Formula  Symmetry  Case  measured  Method  Remark  Result
Co1 Ir4 Y1  No. 65  -  -  MACE-MPA-0 (machine-learned potential)  -  heat of formation -0.27 eV/atom
Ag1 Ru1 Sn4  No. 69  neutral Ag on the Ru site (Ag_Ru), 24-atom supercell, elemental reference states  -  DFT-r2SCAN  -  energy of formation 1.32 eV
Sc4CoNi3  P4/mmm  (110) surface, 4.4 Å film  -  DFT-PBEsol  -  net magnetic moment μ 0.00 Bohr magnetons per atom
TiNb  I4/mmm  (110) surface, 14.7 Å film  -  DFT-HSE06  -  WF 3.39 eV
Ba3 O9 Sc2 Ta1  No. 164  -  -  r2SCAN+SOC  -  density of states within about 0.4 eV of the Fermi energy 0.550 states/eV per atom
Al3 P1 Sb2  No. 156  neutral Al vacancy (V_Al) (site 2 of 6), 36-atom supercell, elemental reference states  -  DFT-r2SCAN  -  energy of formation 3.97 eV
TiMo2S5Se  -  Br substituting for S (site 1 of 5) in a sheet, 1 in 15  -  DFT-r2SCAN  doubtful  WF 5.76 eV
Bi1 Sc1 Se3  No. 160  -  -  MACE-MPA-0+D3(BJ) (machine-learned potential)  -  heat of formation -1.06 eV/atom
Ca2 Ga6 Y1  -  (10-10) surface slab, film thickness ca. 13 Å, Miller–Bravais indices {11-20} in the hexagonal parent, Sc substitution at the outermost Ca positions  -  DFT-HSE06  -  WF 4.57 eV
auricupride (AuCu3)  -  (311) facet, slab thickness = 4.5 Å  -  DFT-HSE06  doubtful: it includes the strain energy of another functional's geometry  surface energy per unit area 1.36 J/m^2
epsilon-Cu3Sn  No. 59  -  formation enthalpy -32.8 kJ/mol, or -0.085 eV/atom (orthorhombic Cu3Ti type)  MACE-MPA-0 (machine-learned potential)  -  heat of formation 0.00 eV/atom
Fe1 Pt1(100) surface  No. 12  slab thickness = 17.3 Å  -  rev-vdW-DF2  doubtful: it includes the strain energy of another functional's geometry  surface energy per unit area 2.04 J/m^2
Se1 Si1 U1  No. 139  substitutional Bi impurity at the Se site (Bi_Se), doped with 25% bismuth  -  LDA (VWN)  -  density of states within about 0.4 eV of the Fermi energy 1.853 states/eV per atom; near-E_F spin polarization 54.24 %; total spin moment per cell 5.243 μB; maximum site-projected spin moment 1.465 μB
ordered NbWS3.5Te0.5  No. 1  neutral S vacancy (V_S) (site 1 of 7), cell size N_atoms = 24  -  DFT (LDA)  -  density of states within about 0.4 eV of the Fermi energy 0.374 states/eV per atom
Si2CN4  Pc  Li substituting for Si, 1 in 8  -  optB86b-vdW  -  total spin moment per cell 3 μB; maximum site-projected spin moment 0.419 μB
tetragonal Rb2KInF6  -  substitutional Ge impurity at the In site (Ge_In), 1 of 4 replaced  -  DFT-r2SCAN  -  total spin moment per cell 1 μB; maximum site-projected spin moment 0.303 μB